At the DFT-r2SCAN level, hexagonal BaLiSb (P6_3/mmc) shows a lattice thermal conductivity along the most conductive direction at room temperature (BTE, r2SCAN) of 3.70 W/(m·K).
At the r2SCAN+rVV10 level, tetragonal CdBaSbF (P4/nmm) shows a lattice thermal conductivity along the most conductive direction at room temperature (BTE, r2SCAN) of 2.87 W/(m·K).
At the DFT-r2SCAN level, tetragonal Al4CdSb4S (I-4) (temperature: 300) shows a lattice thermal conductivity along the most conductive direction at room temperature (BTE, r2SCAN) of 7.11 W/(m·K), an isotopically pure average lattice thermal conductivity at room temperature (r2SCAN, BTE) of 6.85 W/(m·K), a 4-phonon to total scattering rate ratio for heat-carrying modes (phonon BTE, r2SCAN, 300 K) of 10.0 %, a phonon mean free path at 50% cumulative lattice thermal conductivity at room temperature (BTE, r2SCAN) of 426.2 nm, a κ_L along a at room temperature (BTE, r2SCAN) of 7.11 W/(m·K) and a κ_L along b at room temperature (r2SCAN, phonon BTE) of 7.11 W/(m·K).
According to DFT-r2SCAN, spinel CdAl2S4 (Fd-3m) has a lattice thermal conductivity along the most conductive direction at room temperature (BTE, r2SCAN) of 7.29 W/(m·K).
At the r2SCAN+rVV10 level, zinc-blende cadmium telluride (F-43m) shows a lattice thermal conductivity along the most conductive direction at room temperature (BTE, r2SCAN) of 5.60 W/(m·K).
According to DFT-r2SCAN, CsNdZnTe3 (Cmcm) has a lattice thermal conductivity along the most conductive direction at room temperature (BTE, r2SCAN) of 1.24 W/(m·K).
According to DFT-r2SCAN, hexagonal YGaO3 (P63cm) has a lattice thermal conductivity along the most conductive direction at room temperature (BTE, r2SCAN) of 14.72 W/(m·K) and a relative increase in r²SCAN κ_lat at room temperature on removing phonon-isotope scattering of 1.0 %.
According to DFT-r2SCAN, Bi2Ga4O9 (P21212) (temperature: 300) has a lattice thermal conductivity along the most conductive direction at room temperature (BTE, r2SCAN) of 2.24 W/(m·K), an isotopically pure average lattice thermal conductivity at room temperature (r2SCAN, BTE) of 1.74 W/(m·K), a 4-phonon to total scattering rate ratio for heat-carrying modes (phonon BTE, r2SCAN, 300 K) of 22.8 %, a phonon mean free path at 50% cumulative lattice thermal conductivity at room temperature (BTE, r2SCAN) of 13.2 nm, a κ_L along a at room temperature (BTE, r2SCAN) of 1.26 W/(m·K) and a κ_L along b at room temperature (r2SCAN, phonon BTE) of 1.68 W/(m·K).